First-principles data

Q: What does r2SCAN meta-GGA give for monoclinic Cu2SiS3 [Cc]?
A: The ε_elec from r2SCAN is 7.88.

Q: What does r2SCAN meta-GGA give for ScPt7 [Fm-3m]?
A: The shear modulus μ is 71 GPa and the Young's modulus of elasticity is 193 GPa.

Task: estimate the r²SCAN+rVV10 result for tetragonal SnBaAs2 [I4/mcm, tetragonal].
Answer: average volume per atom 28.1 Å³/atom

Q: What does r²SCAN+rVV10 give for Pd3P2S8 [P-3m1]?
A: The enthalpy of formation is -0.38 eV/atom.

Q: What does r2SCAN meta-GGA give for L12 NiFe3?
A: The enthalpy of formation is 0.02 eV/atom.

Q: What does HSE06 hybrid DFT give for monoclinic VCa2O3 [C2/m, monoclinic]?
A: The theoretical band-gap energy is 3.49 eV.

Task: estimate the r²SCAN+rVV10 result for rhombohedral Nb3O [R-3c, rhombohedral].
Answer: average volume per atom 14.8 Å³/atom

Task: estimate the r²SCAN+rVV10 result for hexagonal Zr2Y3Sb3 [P63/mcm, hexagonal].
Answer: average volume per atom 25.0 Å³/atom

Q: What does DFT (PBEsol) give for the (10-10) surface of Zr2CSe MAX phase [P63/mmc]?
A: The surface formation energy is 1.78 J m⁻².

Task: estimate the r²SCAN+rVV10 result for the tetragonal AlAgTe2(101) surface [I-42d, tetragonal].
Answer: surface formation energy 0.45 J m⁻²

Task: estimate the r2SCAN meta-GGA result for an interstitial H atom in orthorhombic CoSmGe [Pnma, orthorhombic] (remark: 4f moments left out).
Answer: single-atom hydrogen binding energy in the host 0.17 eV, volume change on inserting one H atom 5.1 Å3 and change in the cell's net magnetic moment due to a single hydrogen interstitial 0.18 μ_B

Task: estimate the r2SCAN meta-GGA result for orthorhombic W7Rh16SeO48 [Fmmm, orthorhombic].
Answer: enthalpy of formation -1.43 eV/atom

Task: estimate the r2SCAN meta-GGA result for the hexagonal InCuLa(10-10) surface [P-62m, hexagonal].
Answer: surface formation energy 1.12 J m⁻²

Task: estimate the r²SCAN+U+rVV10 result for CsMnCl3 [R-3m].
Answer: shear modulus μ 14 GPa and Young's modulus of elasticity 35 GPa

Q: What does r²SCAN+rVV10 give for a neutral Hg vacancy in tetragonal ordered HgTe0.5S0.5 [I-42d, tetragonal] (Hg-rich conditions)?
A: The E_f is 1.24 eV.

Q: What does r²SCAN+rVV10 give for Au3SbSe2S2 [C2]?
A: The enthalpy of formation is 0.02 eV/atom.